Simulation summary

crystal; space group; case; method; highest spin moment of any atom [μ_B]; energy relative to the unstrained structure [meV atom⁻¹]; σ (uniaxial, tension positive) [GPa]
Sr2CuF6; Cmce; -0.5% uniaxial strain along [100]; PBEsol; 0.699; 0.199; -0.473